Calculated properties

- Ni3In2Se2 (R-3m), at 4 GPa: r2SCAN lowest optical phonon at the zone centre (negative if imaginary) 82.83 cm⁻¹
- NbPSe (Immm, no. 71): PBEsol lowest optical phonon at the zone centre (negative if imaginary) 141.8 cm⁻¹
- LiTiPdTl intermetallic (F-43m, no. 216): BEEF-vdW lowest optical phonon at the zone centre (negative if imaginary) 140.3 cm⁻¹
- calcium nickel oxide (CaNi₄O₈) (R-3m, no. 166), under uniaxial strain of -1.5% in the [0001] direction: PBEsol lowest optical phonon at the zone centre (negative if imaginary) 141.6 cm⁻¹